Relaxed structures from a DFT study of interstitial N at the threading screw (c-type) dislocation in AlN (P63mc)

They can include metastable forms and reference structures, such as a clean host or a free molecule. Learned potentials proposed many of the starting structures, and made any amorphous part.

The defect in the dipole's cell (Al336N337, net moment 1 μB), relaxed in r2SCAN:
673
Lattice="17.0646 -18.8737 2.4891 20.2065 18.8737 -2.4891 0 0 9.9566" pbc="T T T"
N 26.649 11.677 -1.419
N 17.374 11.688 -1.299
N 20.465 11.693 -1.189
N 23.56 11.69 -1.231
N 15.82 14.365 -1.248
N 18.912 14.407 -1.062
Al 14.23 9.908 -1.005
N 22.014 14.402 -1.03
Al 26.674 9.873 -0.883
Al 15.799 7.233 -0.818
Al 25.119 7.18 -0.77
Al 15.791 12.562 -0.783
N 20.449 17.106 -0.763
Al 17.352 9.892 -0.749
Al 23.567 9.883 -0.694
Al 25.126 12.575 -0.671
Al 17.343 4.509 -0.562
Al 23.565 4.489 -0.557
Al 18.9 7.193 -0.648
Al 22.009 7.187 -0.634
Al 20.458 9.887 -0.647
Al 18.906 12.586 -0.595
Al 22.016 12.582 -0.56
Al 20.45 4.497 -0.484
Al 17.339 15.269 -0.452
Al 20.458 15.275 -0.358
N 34.363 1.803 -0.228
N 4.914 4.516 -0.1
Al 1.804 0.886 0.109
Al 4.901 0.888 0.101
N 7.981 4.631 0.102
Al 14.112 -0.922 0.192
Al 26.525 -0.903 0.235
Al 35.961 0.88 0.165
N 31.182 1.843 0.172
N 9.334 2.089 0.179
N 32.834 4.506 0.21
Al 7.943 0.936 0.256
Al 32.819 0.858 0.324
N 9.6 7.233 0.408
Al 15.764 -3.583 0.485
Al 25.073 -3.585 0.511
Al 6.457 3.607 0.488
N 11.068 -4.508 0.598
Al 29.636 -1.191 0.603
N 11.158 4.524 0.592
N 29.714 4.513 0.641
N 11.16 9.933 0.558
N 29.762 -4.499 0.721
Al 11.062 1.51 0.675
Al 12.665 -3.532 0.819
Al 7.982 6.368 0.813
N 12.709 7.229 0.768
Al 26.612 -6.307 0.898
Al 31.327 3.597 0.928
Al 9.449 3.787 0.887
N 28.186 7.193 0.855
N 14.258 9.93 0.899
Al 28.097 -3.696 0.963
N 12.87 1.974 1.037
N 26.636 9.876 1.018
N 7.984 -4.489 1.058
N 28.054 1.902 1.063
N 26.596 4.528 1.078
N 14.278 4.568 1.097
N 15.815 7.226 1.083
N 25.077 7.196 1.129
N 17.364 9.909 1.149
N 15.813 12.622 1.109
Al 11.133 -6.293 1.175
N 31.332 -1.876 1.172
N 9.569 -1.736 1.228
Al 11.118 6.324 1.173
N 23.545 9.897 1.207
N 25.098 12.595 1.231
Al 9.574 -9.002 1.31
Al 29.736 -6.272 1.302
Al 29.695 1.132 1.266
N 17.341 4.481 1.338
N 23.53 4.481 1.345
Al 29.777 6.289 1.254
N 18.9 7.187 1.251
N 21.993 7.186 1.268
Al 12.673 9.024 1.331
N 20.454 9.897 1.254
N 18.914 12.612 1.303
N 22.006 12.603 1.34
N 4.909 -4.477 1.355
N 20.437 4.475 1.418
N 17.368 15.323 1.439
Al 8.021 -6.305 1.55
Al 9.57 -3.619 1.513
N 6.434 -1.774 1.536
N 25.051 1.787 1.507
Al 28.182 3.672 1.503
Al 28.224 8.978 1.453
Al 14.222 11.722 1.505
N 20.461 15.306 1.54
N 15.764 1.754 1.573
N 21.977 1.771 1.648
Al 12.701 3.694 1.559
Al 26.654 6.312 1.611
Al 14.234 6.359 1.58
Al 15.785 9.023 1.635
Al 31.282 -3.613 1.681
N 3.354 -1.769 1.685
N 34.371 -1.757 1.701
N 18.873 1.771 1.654
Al 25.107 8.983 1.708
Al 26.658 11.648 1.664
Al 17.332 6.304 1.812
Al 23.552 6.294 1.837
Al 18.896 8.992 1.806
Al 22.004 8.988 1.831
Al 17.345 11.697 1.773
Al 23.562 11.681 1.848
Al 15.774 14.411 1.791
Al 6.475 -3.61 1.922
Al 15.768 3.614 1.91
Al 25.099 3.616 1.905
Al 20.444 6.293 1.901
Al 20.454 11.687 1.887
N 17.295 -0.929 1.979
N 20.413 -0.923 1.959
N 23.508 -0.926 1.973
N 1.794 0.926 2.01
N 4.902 0.935 2.007
Al 18.897 14.386 2.018
Al 22.012 14.378 2.048
Al 3.365 -3.601 2.091
N 14.089 -0.974 2.112
N 26.527 -0.885 2.089
N 7.947 0.948 2.122
N 35.941 0.925 2.06
Al 26.589 0.952 2.128
Al 18.879 3.603 2.062
Al 21.991 3.601 2.061
N 18.866 -3.612 2.247
Al 7.884 -0.88 2.231
Al 10.668 -0.705 2.209
N 32.772 0.911 2.215
Al 14.132 0.95 2.182
N 18.865 -14.376 2.343
N 21.981 -3.61 2.261
Al 32.701 -0.989 2.346
Al 4.897 -0.908 2.348
Al 17.311 0.912 2.324
Al 20.425 0.911 2.345
Al 23.531 0.915 2.311
Al 20.449 17.074 2.305
N 15.741 -14.384 2.441
N 20.426 -6.294 2.432
N 15.748 -3.62 2.381
N 25.097 -3.596 2.411
Al 1.8 -0.909 2.398
Al 35.941 -0.915 2.413
N 10.974 1.011 2.439
N 6.474 3.631 2.394
N 17.31 -11.694 2.519
N 20.424 -11.675 2.489
N 18.87 -8.992 2.519
N 17.314 -6.304 2.486
N 23.547 -6.287 2.532
N 29.544 -0.422 2.525
N 23.525 -11.628 2.61
N 15.761 -9.011 2.63
N 21.981 -8.969 2.553
Al 18.861 -1.781 2.649
N 14.195 -11.689 2.693
N 25.107 -8.962 2.741
N 14.206 -6.344 2.685
N 12.636 -3.683 2.725
Al 15.736 -1.768 2.718
Al 21.966 -1.777 2.654
Al 3.35 1.784 2.688
N 9.553 3.711 2.747
N 8.027 6.344 2.712
N 26.666 -6.257 2.8
N 28.208 -3.524 2.826
Al 25.048 -1.754 2.752
Al 34.378 1.739 2.823
Al 6.435 1.794 2.782
N 31.274 3.589 2.825
Al 17.317 -15.298 2.893
Al 20.423 -15.291 2.866
N 12.643 -9 2.881
Al 20.424 -4.476 2.9
Al 18.875 -12.597 3.04
N 11.083 -11.684 2.99
Al 17.323 -4.482 2.957
Al 23.534 -4.467 2.985
Al 28.146 -1.623 2.957
Al 4.907 4.493 2.974
Al 14.208 -15.307 3.059
Al 15.77 -12.605 3.141
Al 21.973 -12.576 3.085
Al 17.33 -9.904 3.145
Al 20.427 -9.882 3.109
Al 18.878 -7.185 3.065
Al 21.978 -7.167 3.094
N 11.086 -6.308 3.076
Al 9.492 1.865 3.051
N 11.159 6.298 3.074
Al 23.521 -9.849 3.225
N 9.537 -8.995 3.209
Al 15.787 -7.213 3.189
N 29.784 -6.207 3.211
Al 14.24 -4.543 3.17
N 29.616 0.998 3.164
Al 7.977 4.539 3.232
N 29.741 6.28 3.155
N 12.71 8.998 3.231
Al 14.227 -9.903 3.324
Al 25.086 -7.157 3.278
Al 26.636 -4.433 3.27
Al 12.723 -1.96 3.312
Al 31.343 1.78 3.284
Al 32.87 4.471 3.28
Al 12.672 -12.596 3.384
N 9.428 -3.724 3.383
N 28.145 3.645 3.397
N 28.196 8.975 3.354
N 14.268 11.705 3.402
Al 26.639 -9.847 3.482
Al 12.679 -7.21 3.472
N 7.962 -6.332 3.451
N 12.669 3.537 3.457
N 14.247 6.288 3.475
N 26.628 6.294 3.514
Al 9.567 7.217 3.478
N 15.808 8.993 3.534
Al 11.124 -9.903 3.616
Al 28.196 -7.138 3.602
N 31.331 -3.433 3.609
N 25.091 8.979 3.609
Al 11.129 9.923 3.634
N 26.642 11.662 3.565
Al 11.102 -4.52 3.664
Al 11.075 4.515 3.689
Al 29.774 4.493 3.729
N 17.347 6.276 3.712
N 23.54 6.273 3.739
N 18.913 8.974 3.705
N 22.005 8.98 3.733
N 17.388 11.673 3.668
N 23.56 11.692 3.748
N 15.892 14.355 3.674
Al 9.57 -7.215 3.833
Al 29.731 -4.403 3.807
N 6.435 -3.575 3.833
N 10.965 -1.367 3.801
N 15.783 3.57 3.802
N 25.08 3.575 3.812
N 20.448 6.272 3.801
N 20.47 11.688 3.788
Al 12.663 7.212 3.856
Al 28.223 7.184 3.932
N 18.938 14.395 3.919
N 22.027 14.401 3.949
N 3.348 -3.571 3.99
N 26.57 0.875 4.006
N 18.884 3.576 3.96
N 21.985 3.572 3.961
Al 14.227 9.907 3.977
N 7.907 -0.863 4.078
N 14.124 0.871 4.097
Al 28.08 1.905 4.057
Al 26.669 9.866 4.101
Al 7.973 -4.597 4.174
Al 9.29 -2.055 4.207
N 4.885 -0.873 4.247
N 17.306 0.879 4.218
N 20.425 0.881 4.244
N 23.528 0.879 4.212
Al 14.198 4.5 4.151
Al 26.649 4.529 4.184
Al 15.776 7.203 4.16
Al 25.106 7.193 4.213
Al 17.351 9.879 4.225
Al 15.82 12.558 4.174
N 20.504 17.107 4.207
N 1.798 -0.875 4.295
N 35.958 -0.868 4.302
N 32.787 -0.846 4.266
Al 12.462 1.776 4.257
Al 18.89 7.186 4.327
Al 22.002 7.188 4.346
Al 20.456 9.883 4.331
Al 23.563 9.886 4.286
Al 25.127 12.577 4.307
Al 4.909 -4.504 4.433
Al 17.314 4.499 4.413
Al 23.551 4.495 4.424
Al 18.913 12.576 4.382
Al 22.019 12.581 4.418
N 18.889 -1.811 4.548
Al 20.437 4.495 4.494
Al 17.383 15.272 4.515
N 15.803 -1.826 4.614
N 22.002 -1.807 4.556
N 3.373 1.812 4.589
Al 15.707 1.808 4.593
Al 25.098 1.812 4.612
Al 20.48 15.275 4.614
Al 6.437 -1.806 4.673
N 25.138 -1.803 4.656
Al 34.377 -1.788 4.733
Al 31.215 -1.746 4.712
N 6.515 1.816 4.684
Al 18.863 1.809 4.723
Al 21.985 1.806 4.725
N 34.383 1.803 4.728
N 17.307 -15.268 4.792
N 20.426 -15.259 4.767
N 20.441 -4.497 4.801
Al 3.352 -1.805 4.768
N 18.875 -12.58 4.94
N 17.329 -4.512 4.857
N 23.571 -4.489 4.888
N 28.326 -1.727 4.873
N 9.696 1.868 4.908
N 4.935 4.504 4.878
N 14.182 -15.286 4.955
N 15.754 -12.592 5.041
N 21.988 -12.561 4.987
N 17.325 -9.906 5.045
N 20.436 -9.88 5.01
N 18.883 -7.197 4.966
N 21.999 -7.178 4.995
Al 20.44 -0.882 5.037
N 23.55 -9.856 5.125
N 15.785 -7.24 5.089
N 14.266 -4.622 5.066
N 12.915 -2.079 5.146
Al 17.345 -0.881 5.051
Al 23.55 -0.874 5.059
Al 26.674 -0.857 5.141
Al 1.812 0.887 5.086
Al 4.933 0.885 5.089
Al 35.966 0.88 5.14
N 31.286 1.858 5.144
N 8.055 4.528 5.123
Al 17.302 -17.098 5.203
N 14.204 -9.904 5.225
N 25.125 -7.169 5.176
N 26.717 -4.455 5.166
Al 14.306 -0.927 5.219
Al 8.128 0.931 5.186
N 32.837 4.504 5.18
N 12.641 -12.592 5.283
Al 18.886 -3.579 5.326
Al 21.992 -3.575 5.337
Al 32.865 0.888 5.327
Al 18.869 -14.397 5.42
N 26.675 -9.861 5.381
N 12.65 -7.219 5.375
Al 15.79 -3.598 5.447
N 29.554 -0.951 5.403
N 9.61 7.212 5.376
Al 15.758 -14.412 5.514
N 11.093 -9.905 5.516
N 28.248 -7.158 5.5
Al 20.433 -6.275 5.51
Al 25.1 -3.565 5.5
Al 6.478 3.589 5.481
N 11.157 9.903 5.533
Al 17.325 -11.707 5.596
Al 20.424 -11.685 5.566
Al 18.879 -8.989 5.595
Al 21.977 -8.967 5.633
Al 17.336 -6.293 5.56
Al 23.539 -6.266 5.612
N 11.091 -4.512 5.563
Al 11.188 -1.496 5.65
N 11.178 4.516 5.582
N 29.728 4.493 5.626
Al 23.515 -11.654 5.696
Al 15.789 -9.018 5.711
N 9.541 -7.211 5.734
N 29.843 -4.419 5.712
Al 14.223 -11.705 5.771
Al 25.087 -8.96 5.816
Al 14.266 -6.357 5.779
Al 29.708 1.033 5.803
Al 9.579 3.541 5.807
Al 8.019 6.308 5.782
N 12.705 7.208 5.754
N 28.191 7.191 5.831
Al 26.65 -6.252 5.866
Al 12.8 -3.776 5.854
Al 28.209 -3.496 5.898
N 28.077 1.858 5.915
Al 31.343 3.595 5.925
N 14.262 9.898 5.875
Al 12.677 -9.01 5.96
N 9.381 -1.962 6.019
N 14.267 4.497 6.034
N 26.65 9.891 6
Al 11.123 -11.699 6.072
Al 11.132 -6.311 6.141
N 7.973 -4.556 6.079
N 26.63 4.502 6.082
N 15.81 7.197 6.056
N 25.092 7.19 6.113
N 17.379 9.869 6.124
N 15.868 12.521 6.074
N 12.682 1.747 6.198
Al 11.114 6.3 6.162
Al 29.777 6.276 6.234
N 18.908 7.175 6.229
N 22.002 7.179 6.247
N 20.463 9.888 6.232
N 23.554 9.896 6.186
N 25.112 12.604 6.207
Al 9.576 -9.005 6.288
Al 29.749 -6.234 6.288
N 4.912 -4.472 6.333
N 17.344 4.481 6.316
N 23.55 4.463 6.325
Al 12.674 9.004 6.309
N 18.929 12.592 6.285
N 22.018 12.6 6.318
N 20.448 4.47 6.396
Al 28.23 8.979 6.432
N 17.393 15.292 6.426
Al 9.55 -3.682 6.538
N 25.117 1.732 6.517
N 15.814 1.78 6.497
Al 12.679 3.629 6.489
Al 28.217 3.594 6.489
Al 14.229 6.311 6.534
Al 14.238 11.688 6.47
N 20.483 15.302 6.515
Al 8.017 -6.347 6.553
N 31.685 -1.827 6.574
N 34.546 -1.763 6.632
N 6.488 -1.745 6.569
N 18.894 1.772 6.625
N 22.001 1.763 6.627
Al 26.669 6.297 6.598
Al 15.788 8.997 6.607
Al 26.683 11.677 6.641
Al 31.423 -3.66 6.714
N 3.384 -1.765 6.67
Al 25.119 8.985 6.687
Al 17.336 6.3 6.79
Al 23.564 6.283 6.815
Al 18.909 8.975 6.785
Al 22.015 8.983 6.81
Al 17.377 11.644 6.756
Al 23.577 11.683 6.825
Al 15.877 14.251 6.81
Al 6.484 -3.605 6.901
N 20.445 -0.925 6.937
Al 15.776 3.616 6.888
Al 25.123 3.586 6.888
Al 20.452 6.287 6.88
Al 20.47 11.678 6.866
N 17.343 -0.929 6.956
N 23.568 -0.939 6.955
N 1.822 0.929 6.988
N 4.947 0.936 6.985
N 35.98 0.934 7.046
Al 18.888 3.603 7.036
Al 22.003 3.594 7.04
Al 18.929 14.369 6.993
Al 22.032 14.376 7.025
N 17.308 -17.066 7.104
Al 3.377 -3.598 7.072
N 26.767 -1.025 7.055
N 14.302 -0.937 7.083
Al 26.696 0.883 7.132
N 8.154 0.983 7.107
N 18.88 -3.614 7.227
N 21.993 -3.615 7.236
Al 8.12 -0.942 7.174
Al 30.247 -0.867 7.203
Al 11.57 0.728 7.178
Al 14.36 0.891 7.194
N 32.893 0.954 7.205
N 18.872 -14.379 7.321
Al 4.943 -0.905 7.33
Al 17.35 0.913 7.298
Al 20.445 0.91 7.322
Al 23.558 0.903 7.295
Al 20.489 17.064 7.296
N 15.745 -14.384 7.415
N 20.431 -6.299 7.411
N 15.771 -3.623 7.353
N 25.107 -3.628 7.391
N 11.28 -0.989 7.407
Al 1.839 -0.906 7.378
Al 33.087 -0.892 7.378
Al 36.041 -0.908 7.397
N 6.495 3.627 7.378
N 17.313 -11.696 7.497
N 20.431 -11.683 7.468
N 18.873 -8.996 7.497
N 21.986 -8.983 7.533
N 17.32 -6.31 7.462
N 23.546 -6.298 7.511
N 23.545 -11.666 7.592
N 15.763 -9.011 7.611
Al 18.89 -1.782 7.631
Al 21.996 -1.783 7.631
N 14.196 -11.689 7.671
N 25.104 -8.988 7.713
N 14.221 -6.333 7.68
N 12.694 -3.699 7.713
Al 15.81 -1.786 7.74
Al 25.123 -1.778 7.709
N 29.847 0.9 7.651
Al 3.379 1.787 7.663
Al 6.507 1.776 7.717
N 9.608 3.693 7.713
N 8.038 6.351 7.675
Al 20.433 -15.293 7.843
N 26.655 -6.323 7.758
N 28.201 -3.687 7.782
Al 34.436 1.787 7.827
N 31.314 3.61 7.814
Al 17.322 -15.298 7.869
N 12.643 -8.997 7.86
Al 17.336 -4.489 7.932
Al 20.433 -4.48 7.879
Al 14.215 -15.305 8.03
Al 18.878 -12.599 8.018
N 11.084 -11.686 7.972
Al 18.882 -7.189 8.044
N 11.091 -6.285 8.043
Al 23.532 -4.477 7.969
Al 12.756 -1.852 8.014
Al 4.919 4.486 7.956
Al 15.772 -12.605 8.118
Al 21.981 -12.589 8.066
Al 17.332 -9.905 8.125
Al 20.429 -9.889 8.088
Al 21.979 -7.178 8.073
N 11.162 6.316 8.064
N 29.738 6.261 8.133
Al 23.526 -9.877 8.202
N 9.541 -8.983 8.189
Al 15.794 -7.213 8.176
N 29.781 -6.282 8.184
Al 14.269 -4.529 8.197
Al 26.611 -4.528 8.231
Al 31.316 1.784 8.186
Al 8.004 4.551 8.162
N 12.711 9.004 8.21
Al 14.227 -9.902 8.303
Al 25.076 -7.19 8.251
Al 9.52 1.97 8.301
Al 32.89 4.484 8.266
N 28.198 8.969 8.332
Al 12.675 -12.597 8.363
Al 12.682 -7.204 8.446
N 8.002 -6.276 8.448
N 9.581 -3.523 8.436
Al 28.156 -1.97 8.358
N 28.193 3.498 8.39
N 12.819 3.735 8.359
N 14.287 6.342 8.435
N 14.263 11.696 8.374
Al 26.636 -9.872 8.456
N 26.647 6.26 8.494
Al 9.567 7.216 8.461
N 15.818 9.009 8.509
Al 11.124 -9.901 8.597
Al 28.188 -7.177 8.581
N 31.477 -3.819 8.556
Al 11.145 4.528 8.648
N 25.1 8.974 8.586
Al 11.122 9.908 8.613
Al 11.175 -4.503 8.661
Al 29.781 4.463 8.698
N 17.359 6.286 8.693
N 23.548 6.267 8.715
N 18.915 8.981 8.687
N 22.007 8.98 8.711
Al 9.587 -7.2 8.824
Al 29.765 -4.495 8.785
N 6.467 -3.561 8.793
N 29.912 -1.578 8.759
N 11.279 1.38 8.778
N 15.813 3.583 8.798
N 25.091 3.553 8.781
N 20.455 6.274 8.78
Al 12.679 7.224 8.823
N 18.902 3.576 8.936
N 21.996 3.57 8.939
Al 28.227 7.175 8.911
N 3.37 -3.571 8.971
N 26.643 0.807 9.021
N 14.336 0.873 9.042
Al 8.055 -4.49 9.132
N 8.128 -0.861 9.089
Al 28.301 1.704 9.108
Al 26.682 4.47 9.14
Al 14.277 4.605 9.149
Al 9.794 -1.765 9.247
N 4.945 -0.871 9.224
N 32.974 -0.873 9.227
N 17.359 0.879 9.197
N 20.442 0.879 9.221
N 23.542 0.87 9.187
Al 12.956 2.064 9.18
Al 31.574 -2.099 9.289
N 1.829 -0.877 9.277
N 36.009 -0.879 9.3
Al 4.941 -4.494 9.409
N 18.857 -1.811 9.531
N 21.966 -1.815 9.528
Al 6.547 -1.8 9.588
N 15.723 -1.81 9.642
N 25.051 -1.834 9.599
N 3.353 1.815 9.562
N 6.442 1.833 9.614
Al 15.81 1.814 9.633
Al 25.132 1.799 9.568
N 20.439 -15.257 9.743
Al 3.394 -1.805 9.741
Al 18.894 1.811 9.709
Al 22.001 1.806 9.703
N 17.321 -15.259 9.769
N 17.302 -4.504 9.836
N 20.423 -4.498 9.78
Al 34.465 -1.819 9.766
N 14.209 -15.258 9.931
N 18.877 -12.576 9.918
N 18.871 -7.193 9.946
N 23.54 -4.503 9.869
N 12.544 -1.861 9.872
N 15.76 -12.58 10.019
N 21.991 -12.568 9.967
N 17.319 -9.893 10.024
N 20.432 -9.881 9.988
N 21.986 -7.184 9.973
Al 17.305 -0.879 10.04
Al 20.416 -0.883 10.015
Al 23.506 -0.884 10.028
N 23.541 -9.867 10.1
N 15.76 -7.209 10.073
N 26.625 -4.576 10.129
N 14.186 -4.522 10.088
Al 17.332 -17.087 10.182
N 14.201 -9.895 10.203
N 25.096 -7.205 10.153
N 27.961 -2.007 10.211
N 12.649 -12.583 10.261
N 12.635 -7.209 10.345
Al 18.868 -3.579 10.304
Al 21.973 -3.578 10.317
Al 18.88 -14.393 10.398
N 26.667 -9.87 10.36
Al 15.776 -14.395 10.494
Al 20.427 -11.685 10.545
N 11.09 -9.905 10.496
N 28.223 -7.188 10.485
Al 17.324 -6.284 10.542
Al 20.423 -6.275 10.489
Al 17.327 -11.696 10.575
Al 18.876 -8.985 10.575
Al 21.973 -8.97 10.61
Al 23.526 -6.276 10.587
Al 14.226 -11.695 10.749
Al 23.519 -11.66 10.666
Al 15.778 -8.999 10.688
N 9.544 -7.203 10.72
Al 25.075 -8.978 10.795
Al 14.225 -6.302 10.75
Al 12.673 -8.999 10.937
Al 11.12 -11.704 11.047
N 17.302 -17.064 12.083
